DFT results

## Cu2HgSnS2Te2 (Fmm2, no. 42)
MACE-MPA-0 (machine-learned potential) results
θD from the mean sound velocity: 174.9 K

## MgZrFe4 (F-43m)
EAM (force field) results
mean atomic volume: 14.0 Å^3/atom

## Ta4CuGa (I422)
HSE06 results
softest optical mode frequency at q = 0 (negative if unstable): 59.27 cm^-1

## NiPtAs2 (P-3m1, no. 164)
PBEsol results
elastic stiffness constant C13: 120.8 GPa
elastic stiffness constant C33: 273.2 GPa
elastic stiffness constant C44: 35.32 GPa
ν_VRH: 0.387
longitudinal acoustic velocity (polycrystalline average): 4.391 km/s
vt (polycrystal): 1.887 km/s

## ScGa2Al3 (P-4m2, no. 115)
HSE06 results
calculated energy band gap: 0.00 eV

## Pd3O8 (R-3, no. 148)
HSE06 results
average DOS within approximately ±0.4 eV of the Fermi level: 0.265 states/eV per atom

## NaInO2 (P6_3/mmc, no. 194)
BEEF-vdW results
mean atomic volume: 13.2 Å^3/atom

## K2Ca2AsP (P-4m2, no. 115)
r²SCAN results
ΔEf: -0.83 eV/atom

## Zr4FeNi (I422)
MACE-MPA-0 (machine-learned potential) results
highest Γ-point phonon frequency of the simulation cell: 199.8 cm^-1
mixing energy relative to Zr2Ni and Zr2Fe in the I4/mcm structure: 8.575 meV atom⁻¹

## MgHf3N4 (Pm-3m, no. 221)
HSE06 results
ν_VRH: 0.212
longitudinal acoustic velocity (polycrystalline average): 6.711 km/s
vt (polycrystal): 4.058 km/s
θD from the mean sound velocity: 595.8 K

## HfAs2 (P4/nmm, no. 129)
SevenNet-l3i5 (machine-learned potential) results
bulk modulus K: 107 GPa

## zinc-blende HgSe, -1% biaxial strain parallel to (111)
WC results
elastic strain energy: 1.532 meV atom⁻¹
mean in-plane normal stress in the tension-positive convention: -0.818 GPa

## ZrPtPdMg (F-43m, no. 216)
r²SCAN results
ΔEf: -0.90 eV/atom

## Mg2InSbN4 (Pmn2_1, no. 31)
r²SCAN results
remark: doubtful: two programs disagree under PBEsol
ΔEf: -0.44 eV/atom

## A15 Cr3Si, -3.6% biaxial strain parallel to (001)
SOGGA results
remark: without LO-TO splitting
top zone-centre optical mode: 501 cm^-1

## Ni2PdSn (P6_3/mmc, no. 194)
HSE06 results
average DOS within approximately ±0.2 eV of the Fermi level: 0.399 states/eV per atom

## SrCa3Ag6In2 (Pm)
PBEsol results
mean atomic volume: 23.8 Å^3/atom

## SnSi11 (Pmm2, no. 25)
PBEsol results
remark: without LO-TO splitting
top zone-centre optical mode: 497 cm^-1

## Ta2Pd (I4/mcm, no. 140), at the lattice parameters of Ta2Ni
r²SCAN results
out-of-plane (c-axis) ρλ product: 8.595 10⁻¹⁶ Ω m²

## Sc2Se2Te (Immm, no. 71)
GAM results
vt (polycrystal): 2.325 km/s
θD from the mean sound velocity: 251.0 K

## CdTlP3O6 (R3, no. 146)
SevenNet-0 (machine-learned potential) results
bulk modulus K: 26 GPa

## In4Al3GaO12 (P-1, no. 2)
r²SCAN results
softest optical mode frequency at q = 0 (negative if unstable): 98.12 cm^-1

## Pt5AlP (P4/mmm, no. 123)
N12-SX results
calculated energy band gap: 0.00 eV

## LaYPd2 (Fm-3m, no. 225)
PET-OMat-S (machine-learned potential) results
softest optical mode frequency at q = 0 (negative if unstable): 40.52 cm^-1